Computed values

Crystal & Symmetry & System & Functional & Remark & Result \\
\hline
hexagonal La2O3 & P-3m1 & vacancy of O, charge +1, spin 1/2, on the O site with 6 La at a mean 2.73 Å, about D3d symmetry, nucleus: O with 4 La at 2.36 to 2.48 Å, 2.36 Å from the atom with the most spin, mean of 6 alike & DD-PBE0 on HSE06 geometries & - & isotropic ¹⁷O hyperfine coupling a -2.49 MHz; axial ¹⁷O hyperfine coupling b (A∥ = a + 2b) -0.94 MHz; quadrupole coupling eQVzz/h of ¹⁷O -0.81 MHz; net spin on the atom (in its Voronoi cell) 0.035 electrons \\
the gas-phase dissociative ionization e⁻ + SiF3(OMe) → SiF3 + OCH3⁺ (rearranged) + 2 e⁻ & - & - & PBE0-D3(BJ)//ωB97X-D3(BJ) & not checked against measurements & thermochemical threshold energy at 0 K 12.45 eV \\
low-density amorphous InGaZnO$_{4}$ (5.53 g/cm³) & - & O atom (bonded to 1 In, 1 Ga and 1 Zn; 3.12 Å from the defect) at interstitial H (charge -1; as H on metal; nearest metals In at 1.9 Å, In at 2.3 Å, Ga at 3.2 Å, In at 3.2 Å and In at 3.3 Å) & r²SCAN & such values missed their lab check; a learned potential made the glass; usually not the lowest form at this charge & quadrupole coupling C_Q of ¹⁷O 4.71 MHz; field-gradient asymmetry η 0.84 \\
Al & Fm$\bar{3}$m & [100] tensile test at a constant confining pressure of 4 GPa, other stresses relaxed, stress and strain measured from the hydrostatically compressed state & r²SCAN & past the first instability in r2SCAN & transverse strain (perpendicular to the load and to [010], at 35% tensile strain) -4.8 %; transverse strain (perpendicular to the load and to [010], at 37.5% tensile strain) -4.9 %; transverse strain (perpendicular to the load and to [010], at 40% tensile strain) -5.1 % \\
hydrogen-terminated silicon (100)-(2×1) with singly capped dimer atoms and 0.8 × 10¹⁴ cm⁻² of fluorine in place of hydrogen & - & recoil ejection of SiF from the surface, individual trajectory after a 8.685 eV surface-normal kick toward the vacuum on SiF as a whole, linked to the slab by 3 Si–Si bonds, its Si located 1.51 Å below the uppermost atom, 1.18 nm² cell at 0 K & r2SCAN molecular dynamics & - & gain in potential energy (at 8.8 fs) 0.97 eV; gain in potential energy (at 19.3 fs) 3.01 eV; gain in potential energy (at 31.3 fs) 4.76 eV; gain in potential energy (at 44.8 fs) 5.49 eV; gain in potential energy (at 61.3 fs) 5.71 eV; gain in potential energy (at 80.8 fs) 6.38 eV \\
gas-phase reaction SbCl2(NH2) → SbCl2 + NH2 & - & - & a collision-limit estimate on CCSD(T)//PBE0-D3(BJ) & not checked against measurements & log10 of an upper bound on the high-pressure rate constant in s⁻¹ (200 °C) -13.1; log10 of an upper bound on the high-pressure rate constant in s⁻¹ (300 °C) -7.8; log10 of an upper bound on the high-pressure rate constant in s⁻¹ (400 °C) -4.1 \\
the asymmetric 49.1° tilt grain boundary about [111], (0 1 -1)/(-4 5 -1) in fcc Rh & - & - & GGA-PBEsol & not checked against measurements & grain boundary energy 1.7 J/m² \\
bond scission of adsorbed CH$_{3}$C(O)$_{2}$CHC(CH$_{3}$)O that gives CH$_{3}$C(O)$_{2}$CHC(CH$_{2}$)O* and H* on ruthenium (10$\bar{1}$1) & - & - & RPBE//rev-vdW-DF2 & - & activation barrier from the adsorbed reactant 0.37 eV \\
gas-phase dissociative electron attachment e⁻ + iPrCpH → C5H5 (SMILES [C]1=CC=CC1) + iPr⁻ & - & parent molecule: 1-isopropylcyclopentadiene & PBE0-D3(BJ)//ωB97X-D3(BJ) & not checked against measurements & thermochemical threshold energy at 0 K 4.71 eV \\
gaseous Sn(NH2)2⁻ & - & doublet, anion of: diamidotin & ωB97X-D3(BJ) & - & Hirshfeld charge on the Sn atom -0.28 e; Hirshfeld charge on each amido ligand -0.36 e; Hirshfeld spin population on the Sn atom 0.87; lowest Hirshfeld spin population on one amido ligand 0.06; highest Hirshfeld spin population on one amido ligand 0.07 \\
aqueous reaction H2O + [P(O)2(OH)(OP(O)(OH)2)]⁻ → H3PO4 + [P(O)2(OH)2]⁻ & - & undissociated solutes at 1 mol L⁻¹ in pure water, no explicit solvent molecules & ωB97M-V/C-PCM//B3LYP-D4 & checked against only a few measurements & Gibbs energy of reaction at 25 °C 8.9 kJ/mol \\
dried amorphous SiO$_{2}$ substrate with exposed, strained silicon sites and 1.4 × 10¹⁴ free OH groups per cm² & - & N atom (bonded to 2 H and C, and to Si of the surface) of intact adsorbed aniline, θ = 0.69 nm⁻² & PBEsol ΔSCF on r2SCAN+rVV10 geometries & not checked against measurements; one small patch, and a learned potential made the glass; the surface is metastable, as it has a lower form & core-level N 1s binding-energy shift (relative to N bonded to 2 H and C in gaseous aniline) 2.26 eV \\
Nb$_{3}$S$_{4}$ & P6$_{3}$/m & r2SCAN lattice parameters and atomic positions & r²SCAN & - & mean Fermi velocity 2.54 ×10⁵ m/s \\
oxidation of the Si-Si linkage in SiHF$_{2}$-SiH$_{3}$ (a molecular model of silicon) in aqueous media with H$_{2}$O$_{2}$ as the oxidant & - & 1 M etchant, +3 explicit H2O, multi-step oxidation & ωB97M-V/SMD//B3LYP-D4 & this method missed its lab check & gas-phase electronic part of the Gibbs energy barrier at 25 °C -16.5 kJ/mol; continuum solvation part of the Gibbs energy barrier at 25 °C 24.7 kJ/mol; zero-point part of the Gibbs energy barrier at 25 °C 0.6 kJ/mol; thermal enthalpy part of the Gibbs energy barrier at 25 °C -1.4 kJ/mol; entropic (-TΔS) part of the Gibbs energy barrier at 25 °C 53.6 kJ/mol \\
(100)-oriented 180° domain boundary in polar orthorhombic ZrO$_{2}$, space group Pca2_1 & - & with the tetragonal pattern reversed and the polar layers shifted by half a cell & r2SCAN+rVV10 & not checked against measurements & wall energy 754 mJ/m²; barrier for the whole wall to move one step (with oxygen staying in its cation tetrahedron) 235.6 mJ/m²; field that removes the barrier for the whole wall to move at 0 K (with oxygen staying in its cation tetrahedron) 17 MV/cm; change in polarization across the wall (with oxygen staying in its cation tetrahedron) 107.4 μC/cm²; expansion across the wall -12 pm \\
4-layer stack of MoSi2N4 in AbBcBbA BcCaCcB CaAbAaC AbBcBbA stacking & - & stacking notation starts at the bottom, capitals mark anions & HSE06-D3(BJ) on r2SCAN+rVV10 geometries & not checked against measurements & electrostatic potential step (vacuum above minus below) 382.1 mV; out-of-plane 2D polarization (positive upward) 3.383 pC/m \\